r2SCAN+U run on BaMnP₂O₇ (P-1) finished: site magnetic moment (max.) = 4.19 Bohr magnetons, J_s = 0.00 T, energetic preference for ferromagnetism over the lowest-lying alternative ordering = -3 meV per magnetic atom
r2SCAN run on Li₂GaAlO₄ (P2/m) finished: E_f = -2.56 eV atom⁻¹
r2SCAN run on Mg₄ThN₄ (P2/c) finished: net spin moment = 0.00 μB per atom
r2SCAN run on BaSc₄Ir₄ (P4/nmm) finished: mean atomic volume = 20.6 A^3/atom
derived from HSE06, and from the study of doping limits (r2SCAN+rVV10, against HSE06's band edges) run on zinc titanium nitride (ZnTiN₂) (P2₁) finished: doping-limit window width = 0.65 eV
r2SCAN run on Hf₂AuC (Cmcm), species: Fe finished: driving force (−ΔE) for reaction with solid Fe = 0.08 eV per Fe atom, first-step mass gain due to Fe uptake = 2.0 %
LDA run on Pt₂Ti₅N₄ (P-3m1) finished: E_f = -1.75 eV atom⁻¹
r2SCAN run on Zr₃AlSi₅ (331) (Cmcm) finished: E_surf = 1.72 J/m²
r2SCAN run on CaMgAl2Si2N6 (Pc) finished: theoretical density = 3.21 g/cc, energy relative to the most stable decomposition products = 24 meV/atom, atomisation energy per atom = 5.55 eV atom⁻¹
HSE06+D3 run on Cs8TaNbAs2S6 (P1) finished: E_f = -1.18 eV atom⁻¹
r2SCAN run on CaTi₂O₄ (Cmcm) finished: theoretical density = 4.43 g/cc, energy relative to the most stable decomposition products = 30 meV/atom, atomisation energy per atom = 6.48 eV atom⁻¹, N(E_F) = 0.25 per eV per atom
r2SCAN+rVV10 run on BaB2Se6 (Cmce) finished: E_f = -0.69 eV atom⁻¹
r2SCAN+rVV10 run on Sc₄C₃ (100) (I-43d) (remark: may be polar) finished: E_surf = 2.35 J/m²
r2SCAN+rVV10 run on HgSCl (C2/m) finished: theoretical density = 6.47 g/cc, atomisation energy per atom = 2.15 eV atom⁻¹
r2SCAN+rVV10 run on MnClF (001) (Pmmn) finished: IP = 7.21 eV
HSE06 run on samarium tantalum oxynitride (SmTaON₂) (Pmn2₁) (remark: 4f levels left out) finished: theoretical E_g^dir = 2.51 eV
r2SCAN run on ThFeGaH₂ (P6₃/mmc) finished: E_f = -0.41 eV atom⁻¹
r2SCAN+rVV10 run on GeSi₁₁C₁₂ (11-20) (P3m1) finished: semilocal EA = 3.45 eV, ionization potential (semilocal DFT) = 5.96 eV
r2SCAN+rVV10 run on RhZnSb (F-43m) finished: net spin moment = 0.00 μB per atom
r2SCAN run on TaNi (P4/nmm) finished: rms Fermi velocity = 4.95 10⁵ m/s, Drude plasma frequency for E ∥ a = 5.27 eV, b-axis plasma frequency = 5.27 eV, c-axis plasma frequency = 3.88 eV
r2SCAN run on RbGd₂H₂O₂ (P6₃/mmc) finished: mean atomic volume = 15.3 A^3/atom
r2SCAN run on Mg₃Co₂ (P4/mbm) finished: mean atomic volume = 16.8 A^3/atom
PBEsol run on La₂SnSb₂Te₃ (P4/nmm) finished: bulk modulus = 57 GPa
r2SCAN+rVV10 run on Ga7AlO12 (R-3), (0001) surface finished: IP = 6.95 eV
r2SCAN run on MgMnGa₂ (P4/mmm) (remark: the magnetic order is undecided) finished: site magnetic moment (max.) = 3.62 Bohr magnetons, J_s = 0.00 T, absolute spin polarisation at the Fermi level = 0.00 %, energetic preference for ferromagnetism over the lowest-lying alternative ordering = -2 meV per magnetic atom
r2SCAN run on Cs₅Rb₁₀Cu₁₅SbO₄(AsO₄)₉ (Cm) finished: mean atomic volume = 18.3 A^3/atom
PBEsol run on Sc7Hg2B12 (P-3m1) finished: mean atomic volume = 11.4 A^3/atom
r2SCAN run on Rb₄Hf₄SnO₁₂ (P-3m1) finished: donor level depth E_C − E_D (hydrogenic model) = 117.5 meV, effective Bohr radius of a hydrogenic donor = 5.3 Å, static relative permittivity ε_r screening a point charge = 12.0
PBEsol run on Sc₂Ta₃Ge₄ (Pnma) finished: room-temperature resistivity = 74.2 μΩ cm
r2SCAN run on Be₂InSi₂N₅ (C2) finished: G-modulus = 136 GPa, elastic modulus = 335 GPa
r2SCANh run on Hf11RuN16 (P2) finished: net spin moment = 0.00 μB per atom
r2SCAN run on YTcSi₃ (I4mm) finished: bulk modulus = 116 GPa